LiLuSeTe [P3m1] by PET-MAD-S 1.6 (machine-learned potential) (remark: without LO-TO splitting) => highest zone-center phonon 352 cm⁻¹